DFT results

We ran r2SCAN on Ba4SrTe5 (R-3m) and found that its theoretical band gap is 1.99 eV. When Sn9Si7 (P3m1) (at 4 GPa) is calculated with GFN1-xTB (tight binding), the V/N is 26.3 Å³ per atom. When C6H3F3 (C2/c) is calculated with LDA (remark: doubtful), the hole effective mass (harmonic mean over directions) is 6.145 m_e. We ran PBEsol on Sn7Pb2Si5 (R3m) and found that its V/N is 29.8 Å³ per atom. When In5GaTe8 (I-4) (at 1 GPa) is calculated with r2SCAN, the unit-cell edge length a is 10.06 Å, the c-axis lattice parameter is 8.904 Å, the crystallographic density Dx is 6.135 g/cm^3, the ⟨dNN⟩ is 2.813 Å, the shortest center-to-vertex distance in the Te coordination polyhedron is 2.682 Å and the longest Te–X distance (X = first-shell neighbor) is 3.210 Å. When PbHg5S6 (P3m1) is calculated with PBEsol, the crystallographic density Dx is 7.237 g/cm^3, the unit-cell edge length a is 4.186 Å and the avg. NN distance at the Hg site (4 neighbors) is 2.554 Å. When Al6S2OSe6 (Imm2) is calculated with LDA, the theoretical band gap is 2.57 eV. We ran optB88-vdW on Cs2RbRhO6 (Fm-3m) (+2% equibiaxial strain in (001)) (remark: doubtful: the average over energy may be far from the value at the Fermi level itself, and can even change the other way) and found that its density of states within about 0.2 eV of the Fermi energy is 1.571 states/eV per atom.